Calculated properties

According to ωB97M-V/SMD//B3LYP-D4 with 12 explicit outer waters and a learned potential's vibrations, the aqueous conversion of [Al(C6H15NO3)(H2O)5]³⁺ (octahedral, singlet, ligand bound by 1 alcohol O, protonated at alcohol O ×2 and amine N) to [Al(C6H16NO3)(OH)(H2O)4]³⁺ (octahedral, singlet, ligand bound by 1 alcohol OH, protonated at alcohol O ×2, amine N and coordinated alcohol O) (balanced by liquid water; ligand, in any protonation state: triethanolamine) (remark: not checked against measurements; unsure by about 10 kJ/mol) has a standard Gibbs energy change at 25 °C of 17.0 kJ/mol.
According to ωB97M-V/SMD//B3LYP-D4 with 12 explicit outer waters and a learned potential's vibrations, the aqueous conversion of [Hf(C4H3O6)(H2O)5]⁺ (dodecahedral, singlet, ligand bound by 1 alcohol O and 2 carboxyl O, protonated at alcohol O) to [Hf(C4H4O6)(OH)(H2O)4]⁺ (pentagonal bipyramidal, singlet, ligand bound by 1 alcohol O and 1 carboxyl O, protonated at alcohol O and carboxyl O) (balanced by liquid water; ligand, in any protonation state: L-tartrate) (remark: not checked against measurements; unsure by about 10 kJ/mol) has a standard Gibbs energy change at 25 °C of 27.0 kJ/mol.
According to ωB97M-V/SMD//B3LYP-D4 with no outer waters, the aqueous conversion of [Ru(C2O4)2(H2O)2]²⁻ (octahedral, singlet, ligand bound by 4 carboxyl O) to [Ru(C2O4)2(H2O)3]²⁻ (octahedral, singlet, ligand bound by 3 carboxyl O) (balanced by liquid water; ligand, in any protonation state: oxalate) (remark: not checked against measurements) has a standard Gibbs energy change at 25 °C of 28.7 kJ/mol.
At the LC-ωPBE-D3(BJ)/SMD//B3LYP-D4 with no outer waters level, the aqueous conversion of [WO3(C2H3NO2)]²⁻ (distorted trigonal bipyramidal, singlet, ligand bound by 1 O on N and 1 carbonyl O) to [WO3(C2H3NO2)(H2O)]²⁻ (octahedral, singlet, ligand bound by 1 O on N and 1 carbonyl O) (balanced by liquid water; ligand, in any protonation state: acetohydroxamate) (remark: not checked against measurements) shows a standard Gibbs energy change at 25 °C of 17.9 kJ/mol.